{"compound": "TaIrO4", "space_group": "P21/c", "system": "at 5 GPa", "method": "r²SCAN+D3(BJ)-ATM", "electron band mass [m₀]": 0.84}